Computed values

At the r2SCAN+rVV10 level, the etch step (*O)2SiF2 + H(g) → (*O)SiHF2 + *O• (H• breaking the Si-O back bond, from the Si side) on F-covered SiO₂(0001) (α-quartz, 9.7 F/nm²) (1.44 nm² cell) shows a Si-H distance at the transition state (a bond that the reaction forms) of 1.48 Å, a scissile Si–O bond length in the transition structure of 2.04 Å and a TS imaginary frequency (lower bound) of 261 1/cm.